r²SCAN+rVV10 predicts that aluminium tantalate [P2/c] has a shear modulus of 113 GPa and an elastic modulus of 291 GPa.

r²SCAN+rVV10 predicts that Th₂Co₂In [Cmmm] has a shear modulus of 37 GPa and an elastic modulus of 99 GPa.

r2SCAN predicts that NaCaVO₄ [Cmcm] has a shear modulus of 38 GPa and an elastic modulus of 98 GPa.

r2SCAN predicts that Ba₃Zn₂Sb₄ [C2/m] has a shear modulus of 21 GPa and an elastic modulus of 52 GPa.

r2SCAN gives Sc₃Hf₂Sb₃ [P6₃/mcm] a shear modulus of 51 GPa and an elastic modulus of 129 GPa.

r2SCAN predicts that YPdGa₅ [P4/mmm] has a shear modulus of 41 GPa and an elastic modulus of 107 GPa.

r2SCAN predicts that La₂Ni₄ZnSi₃ [P4mm] has a shear modulus of 46 GPa and an elastic modulus of 121 GPa.

r2SCAN gives Ti5VFe4 [P4/mmm] a shear modulus of 99 GPa and an elastic modulus of 249 GPa.

r2SCAN gives Hf₃CoAl₂C [Fd3̄m] a shear modulus of 119 GPa and an elastic modulus of 289 GPa.

r²SCAN+rVV10 predicts that double perovskite barium zinc tungstate has a shear modulus of 66 GPa and an elastic modulus of 173 GPa.

PBEsol gives Sc₂InN [P6₃/mmc] a shear modulus of 73 GPa and an elastic modulus of 179 GPa.

r²SCAN+D4 gives HoTeI [Pmmn] a shear modulus of 14 GPa and an elastic modulus of 33 GPa.

r2SCAN gives Li₃Pb [Fm3̄m] a shear modulus of 18 GPa and an elastic modulus of 45 GPa.

r²SCAN+rVV10 predicts that DyBiBr₆ [R3] has a shear modulus of 6 GPa and an elastic modulus of 17 GPa.

r2SCAN predicts that Cu₂ZnSiTe₃S [P1] has a shear modulus of 30 GPa and an elastic modulus of 77 GPa.

r²SCAN+rVV10 predicts that Tl₂CdBr₈ [C2/m] has a shear modulus of 8 GPa and an elastic modulus of 20 GPa.

r2SCAN gives Zr₂V₃Si₄ [Pnma] a shear modulus of 119 GPa and an elastic modulus of 291 GPa.

r2SCAN gives Ir4BeAl3 [P4/mmm] a shear modulus of 142 GPa and an elastic modulus of 360 GPa.

r2SCAN predicts that Zr₄Os₂N [Fd3̄m] has a shear modulus of 97 GPa and an elastic modulus of 252 GPa.

PBEsol predicts that Tb₂Os₂Ge₂B [C2/m] has a shear modulus of 60 GPa and an elastic modulus of 156 GPa.

r²SCAN+rVV10 gives Ga₄S₃ [Pnnm] a shear modulus of 28 GPa and an elastic modulus of 67 GPa.

r2SCAN predicts that Mg₃₁ZrC₄₈ [Cm] has a shear modulus of 69 GPa and an elastic modulus of 173 GPa.

PBEsol predicts that MgNi3C [Pm-3m] has a shear modulus of 61 GPa and an elastic modulus of 166 GPa.

r²SCAN+D4 gives thorium nitride iodide [P4/nmm] a shear modulus of 27 GPa and an elastic modulus of 64 GPa.

r2SCAN predicts that Pd₆BiSb [Pmma] has a shear modulus of 25 GPa and an elastic modulus of 71 GPa.

r2SCAN predicts that ScInSe₃ [Fddd] has a shear modulus of 26 GPa and an elastic modulus of 64 GPa.

r2SCAN gives HfRhSi [Pnma] a shear modulus of 108 GPa and an elastic modulus of 276 GPa.

LDA predicts that germanium has a shear modulus of 51 GPa and an elastic modulus of 123 GPa. Experimentally, it has a shear modulus of 56.6 GPa (diamond, isotropic polycrystal average) and a Young's modulus of 138 GPa.

r²SCAN+rVV10 gives Au₈Sn₃ [C2/m] a shear modulus of 13 GPa and an elastic modulus of 36 GPa.

r²SCAN+rVV10 predicts that HoGa₃ [P6₃/mmc] has a shear modulus of 57 GPa and an elastic modulus of 139 GPa.

r²SCAN+rVV10 predicts that MnSn₁₅Te₁₆ [Im3̄m] has a shear modulus of 25 GPa and an elastic modulus of 62 GPa.

r2SCAN predicts that GeMoO2 [R-3m] has a shear modulus of 82 GPa and an elastic modulus of 208 GPa.